Computed values

r²SCAN ΔSCF on r²SCAN+rVV10 geometries predicts that a Hf atom (in C4H9Cl2HfO; bonded to O and 2 Cl, and to 2 O of the surface) of the adsorbed product of the step O-HfCl3* + tBuOH → O-HfCl2(OtBu)* + HCl (earlier: HfCl4 binds at O-H and loses Cl as HCl) on α-cristobalite SiO2(101) with 4.9 single silanols per nm² (coverage 0.61 per nm²) (remark: not checked against measurements; the product may have lower forms; less sure for a transition metal in a compound) has a core-level Hf 4f7/2 binding-energy shift (relative to Hf bonded to 4 Cl in gaseous HfCl4) of -1.52 eV, an initial-state part of the Hf 4f7/2 shift (relative to Hf bonded to 4 Cl in gaseous HfCl4) of -0.91 eV and a final-state (screening) part of the Hf 4f7/2 shift (relative to Hf bonded to 4 Cl in gaseous HfCl4) of -0.61 eV. B3LYP-D4/C-PCM with no outer waters gives [Ca(C₂H₃O₂)(H₂O)₆]⁺(aq) (dodecahedral, singlet, ligand bound by 2 carboxyl O; ligand, in any protonation state: acetate) a O-H bond length of the most positive H of 0.969 Å, a zero-point energy of 500.8 kJ/mol and a coordination number of Ca of 8. rev-vdW-DF2 predicts that Al₃Zr₅ in I4/mcm, No. 140 has a highest phonon frequency, without LO-TO splitting of 372 cm-1, a zero-point energy of 0.033 eV/atom and a vibrational entropy at 298 K per mole of formula units of 260.1 J/(mol K). r²SCAN-D4/SMD//B3LYP-D4 predicts that the aqueous reaction SiF3(N(SiH3)2) + H3PO4 → SiF3(OP(O)(OH)2) + SiH3(NHSiH3) (undissociated solutes at 1 mol L⁻¹ in pure water, no explicit solvent molecules) (remark: checked against only a few measurements) has a Gibbs energy of reaction at 25 °C of -17.3 kJ/mol. HSE06 + Boltzmann transport with a constant relaxation time gives Ca3Ir4Ge4 in I-43m (r2SCAN structure) (remark: the same calculation in r2SCAN missed its lab check on Hall coefficients for a constant mean free path) an ordinary weak-field Hall coefficient at 295 K (negative if electron-like) of -16.0 ×10⁻¹⁰ m³/C. r²SCAN-D4/SMD//B3LYP-D4 gives rupture of the Ge–Si bond of GeH₂(SiH₃)-SiH₃ (a molecular model of SiGe) in water on attack by HO₂⁻ (whose O–O linkage stays intact) (3 extra explicit H2O, [etchant] = 1 M, direct route, no adduct) (remark: this method missed its lab check; rough, as its top isn't a saddle; ωB97M-V's barriers for Ge and SiGe are far above those from measured etch rates) a Gibbs energy barrier at 25 °C (largest rise from the reactants or any minimum reached first) of 124.1 kJ/mol and a log10 of the Eyring rate per bond in s⁻¹ (25 °C, 1 mol/L of etchant) of -9.0. B2GP-PLYP-D3(BJ)//ωB97X-D3(BJ) gives the gas-phase dissociative ionization e⁻ + Ru(CO)3(CNMe) → Ru(CO)3 + CNMe⁺ + 2 e⁻ (CNMe: methyl isocyanide) (remark: not checked against measurements) a thermochemical threshold energy at 0 K of 13.42 eV. r²SCAN-D4//ωB97X-D3(BJ) predicts that the gas-phase dissociative ionization e⁻ + TiCl3(NH3) → TiCl2(NH3)⁺ + Cl + 2 e⁻ (remark: not checked against measurements) has a thermochemical threshold energy at 0 K of 11.25 eV. transition-state theory on HSE06-D3(BJ)//r²SCAN+rVV10 predicts that the reaction RuO4 → RuO4* (in which the surface's Si-N bond parts) at a full inhibitor layer of octylphosphonic acid (bound by OctPO3H2 + NH2* → PC8H18O3* + NH3; 4.3 per nm²) on amorphous Si3N4 with 4.3 NH2 and 4.3 NH per nm² (1.16 nm² cell, gas at 10 Pa) (remark: not checked against measurements; from a constrained structure, not a true saddle; its edge-sharing tetrahedra may be unusually reactive; one patch of a glass that a learned potential made; the slab has a lower form; with estimated vibrations) has a log10 of the rate constant of the reaction from the adsorbed state in s⁻¹ (250 °C) of -37.2. r²SCAN predicts that C on O's site next to Sc on Hf's site in monoclinic HfO2 in P21/c (charge +3, at a 3-fold site of O, C1 symmetry, local vibrational mode: the 2nd highest of 3, an asymmetric O-C-O stretch) (remark: its lab check passed, but had no case like this) has an isotope shift of the harmonic wavenumber (¹³C in place of ¹²C at the defect's C) of -24.0 cm-1 and an isotope shift of the harmonic wavenumber (¹⁸O in place of ¹⁶O at an O 1.35 Å from the defect's C) of -17.1 cm-1. a collision-limit estimate on PBE0-D3(BJ) gives the gas-phase reaction Ti(NH2)3(NMe2) → Ti(NH2)2(NMe2) + NH2 (remark: not checked against measurements) a log10 of an upper bound on the high-pressure rate constant in s⁻¹ (200 °C) of -20.2, a log10 of an upper bound on the high-pressure rate constant in s⁻¹ (300 °C) of -13.5 and a log10 of an upper bound on the high-pressure rate constant in s⁻¹ (400 °C) of -8.8. HSE06 predicts that Ca-doped m-Hf₀.₅Zr₀.₅O₂ (P21/c), 6.25 cat% Ca, with 3.12% compensating O vacancies (zero stress, one Hf₁₅Zr₁₅Ca₂O₆₂ special quasirandom structure (SQS)) (remark: not checked against measurements) has a computed band gap (counting any defect levels) of 5.38 eV. ωB97X-D3(BJ) predicts that the transition state of the gas-phase ligand exchange TiCpCl3 + Si2H6 → TiHCpCl2 + SiH3SiH2Cl (singlet reaction channel) has a Si-Cl distance (forming bond) of 2.33 Å and a Si-Cl Mayer bond order (forming bond) of 0.62. HSE06-D3(BJ)//r²SCAN+rVV10 gives the reaction Mg(CH3CN)* + CH3CN(g) → Mg(CH3CN)2* at a top Mg atom (originally bonded to 5 Cl) on (101̄4) facet of MgCl₂ (1.56 nm² surface cell) (remark: not checked against measurements; a state may be metastable) a reaction energy of the ligand's uptake of -0.60 eV. HSE06 on r²SCAN geometries gives a Ga atom (bonded to 6 O at 1.86 to 2.15 Å) in amorphous oxide of In and Ga in the atomic ratio 1:1 (quenched structure 3, no defects) (remark: such values missed their lab check; a learned potential made the glass) a quadrupole coupling C_Q of ⁷¹Ga of -24.3 MHz. PBEsol predicts that a rutile TiO₂ supercell (8 formula units) containing 1 oxygen vacancy and 2 La substituting for Ti (lowest-energy configuration found, (110) film epitaxially strained to SnO₂, space group P1, axes of the ideal rutile cell with a ≤ b) (remark: not checked against measurements; the rutile cell is probably only metastable; the rutile cell is partly reconstructed; functionals disagree on how polar it is; for one orientation of the dopants; undoped rutile TiO2 comes out much too soft; includes local shifts around the defects) has a mean polar displacement of Ti along a of 0.017 Å, a mean polar displacement of Ti along b of 0.010 Å, a mean polar displacement of Ti along c of 0.009 Å and an ionic polarization from formal charges of 3.6 μC/cm². rev-vdW-DF2 predicts that AlClF₂* dissociation to AlClF* + F* on the NiAl(110) surface exposing both Al and Ni (remark: this method missed its lab check) has an activation barrier from the adsorbed reactant of 0.78 eV and an energy of the transition state relative to the gas-phase reactant of -1.12 eV. r²SCAN-D4//ωB97X-D3(BJ) predicts that the splitting of a free C₂F molecule into neutral CF and C fragments (parent molecule: fluoroethynyl radical) (remark: not checked against measurements) has a bond dissociation energy at 0 K of 5.43 eV. HSE06 gives silicon dangling bond with two Si neighbors and one O neighbor, near the interface of a ZrO₂/SiO₂ bilayer on Si(001) (0.5 Å above the lower Si(001)/SiO₂ interface, in the Si, interface 4) (remark: one site in one model) a net spin moment (charge state -1) of 0.00 μB, a length of the Si atom's shortest bond, to O (charge state -1) of 1.697 Å and an intrinsic atomic orbital (IAO) charge of the Si atom (charge state -1) of 0.20 e. HSE06 on r²SCAN geometries predicts that an O atom (bonded to 1 In, 2 Ga and 1 Zn; 3.55 Å from the defect) at interstitial H (charge -1; as H on metal; nearest metals Zn at 1.7 Å, Ga at 1.8 Å, Zn at 2.7 Å, Ga at 2.9 Å and Zn at 3.0 Å) in amorphous InGaZnO4 (remark: such values missed their lab check; a learned potential made the glass; usually not the lowest form at this charge) has a quadrupole coupling C_Q of ¹⁷O of 0.98 MHz. r²SCAN gives O interstitial in 1:4:1 (In:Ga:Zn) amorphous In-Ga-Zn oxide (at a site where it rests at charge 0 as a peroxide ion, with O bonded to Ga at 1.84 Å, Zn at 2.04 Å, and O bonded to In at 2.22 Å, Ga at 2.28 Å) (remark: a learned potential made the glass; not checked against measurements, and a related check on crystals missed; a single hole may be bound too weakly; one site in one model; includes a lasting rearrangement of the glass; a lower form of another sort isn't counted) a transition level below conduction band (0/-1) of 1.18 eV and a transition level above valence band (0/-1) of 0.38 eV. scalar-relativistic ωB97M-V predicts that an isolated pair of neutral Ga and Rb atoms (lowest electronic state found, head-on collision, by centre-of-mass energy) (remark: not checked against measurements) has a distance of closest approach (at 1 eV) of 2.348 Å, a distance of closest approach (at 3 eV) of 2.069 Å, a distance of closest approach (at 10 eV) of 1.710 Å, a distance of closest approach (at 30 eV) of 1.393 Å, a distance of closest approach (at 100 eV) of 1.075 Å and a distance of closest approach (at 300 eV) of 0.824 Å. r²SCAN+rVV10 gives AlMe2(OiPr) adsorbed on bare Ni(111) (molecular adsorption, coverage 1.20 nm⁻²) (remark: at best metastable, as a reacted form is lower in r2SCAN+rVV10) a net Bader charge on the adsorbate of 0.39 e, a work function change on adsorption of -0.66 eV and a magnitude of the adsorbate's Hirshfeld spin moment of 0.03 μB. r²SCAN+rVV10 gives Ruddlesden-Popper Sr2TiO4 with 2 Al for Ti and 1 O vacancy in 4 formula units (lowest arrangement found, stress-free, space group Cmmm, the ideal Ruddlesden-Popper cell's axes a ≤ b) (remark: not checked against measurements) a lattice constant a of 3.854 Å, a lattice constant b of 3.856 Å, a lattice constant c of 12.362 Å, a volume per formula unit of 91.85 Å³ and a mean bond angle at the anions that join octahedra of 180.0 degrees. RPBE on rescaled rev-vdW-DF2 geometries gives interstitial nitrogen just below the rhodium (111) surface (adsorbate density 10.6 N nm⁻² (6/cell), lowest-energy position of the weakest-bound atom for depths from 2.15 to 4.3 Å, remaining adsorbates on the surface) (remark: the same calculation in rev-vdW-DF2 missed its lab check on pure metals; reference state: metastable, as a structure with two adatoms bonded lies lower) an energy relative to N on the surface of 0.32 eV. r²SCAN predicts that AuMg₃ in P6₃cm, No. 185 (relaxed using the r2SCAN functional) has a ballistic conductance per area (across the (0001) plane) of 0.404 ×10¹⁵ S/m², a ballistic conductance per area (across the (10-10) plane) of 0.470 ×10¹⁵ S/m², a ballistic conductance per area (across the (11-20) plane) of 0.484 ×10¹⁵ S/m² and a ballistic conductance per area (across the (10-11) plane) of 0.461 ×10¹⁵ S/m². r²SCAN gives an interstitial O2 molecule in amorphous In-Ga-Zn oxide (In:Ga:Zn = 1:3:2) (at a site beside a void where it rests at charge 0 as a triplet O2 molecule, with O bonded to no metal, and O bonded to no metal) (remark: a learned potential made the glass; not checked against measurements, and a related check on crystals missed; one site in one model) a transition level below conduction band (0/-2) of 0.62 eV, a transition level below conduction band (0/-1) of 0.90 eV and a transition level below conduction band (-1/-2) of 0.34 eV. r²SCAN predicts that an O atom (bonded to 4 In; 3.79 Å from the defect) at an O vacancy holding one H (charge +1; as H on metal; the missing O was bonded to 3 In and 1 Ga; nearest metals In at 2.1 Å, In at 2.4 Å, In at 2.5 Å, Ga at 3.2 Å and Ga at 3.4 Å) in amorphous oxide of In and Ga in the atomic ratio 3:1 (remark: not checked against measurements; a learned potential made the glass; includes a lasting rearrangement of the glass; without the cell's charged background, about 0.2 eV higher per unit of positive charge; with the core hole its sign may differ) has an initial-state O 1s binding-energy shift (relative to its element's mean in the defect-free film) of 0.30 eV and an initial-state O 1s binding-energy shift (relative to the same atom without the defect) of -0.09 eV. r²SCAN+rVV10 predicts that the SnS-type GeS monolayer (+4% uniaxial armchair strain, no in-plane Poisson relaxation, optimization started from the polar phase) (remark: not checked against measurements) has a valence band maximum relative to the vacuum above (at Γ) of -5.417 eV and a conduction band minimum relative to the vacuum above (at 0.74 of the way from Γ to Y) of -3.351 eV. HSE06 on r²SCAN+rVV10 geometries predicts that polar orthorhombic (Pca21) Hf0.5Zr0.5O2 with Er on 6.25% of the cation sites and compensating vacancies on 1.56% of the O sites (stress-free, one quasi-random Hf15Zr15Er2O63 cell, lowest unconstrained path found for polarization reversal in 32 formula units) (remark: 4f levels left out) has a computed band gap (at the transition state) of 5.35 eV. r²SCAN-D4//ωB97X-D3(BJ) gives the gas-phase ion-pair formation e⁻ + NEt3 → CH3CH2N(CH2)CH2CH3⁺ + CH3⁻ + e⁻ (parent molecule: triethylamine) (remark: not checked against measurements) a thermochemical threshold energy at 0 K of 8.52 eV. RPBE//rev-vdW-DF2 gives breakdown of Al(CH₃)F already adsorbed on Al/Rh-terminated RhAl(110) into AlF* and CH₃* an activation barrier from the adsorbed reactant of 0.82 eV.